Y2ZrO5 (Cmcm) by r2SCAN (remark: without LO-TO splitting) => maximum zone-center phonon frequency (no LO-TO splitting) 704 1/cm